When bcc V is calculated with r2SCAN, the phonon-limited resistivity at 300 K along the most conductive direction (r2SCAN, with any spin-orbit correction) is 27.69 uOhm cm.
When Ba2Ta2O7 in Cmcm is calculated with derived from HSE06, and from the Bethe-Salpeter equation (on r2SCAN's bands, from G0W0's gap), with any spin-orbit correction, the first bright exciton energy with spin-orbit correction is 4.78 eV.
We ran linear response in r2SCAN on ordered Hf0.5Zr2.5N2 in C2/m and found that its total EPC strength is 0.60.
When Hf3GaN in Cmcm is calculated with r2SCAN, the spectral width of the hyperbolic region is 0.00 eV, the CIELAB chroma is 4, the CIE L* is 74.6, the CIELAB a* is 0.00, the b* color value (+ yellow, − blue) is 4 and the minimum ħω_p over polarizations is 2.42 eV.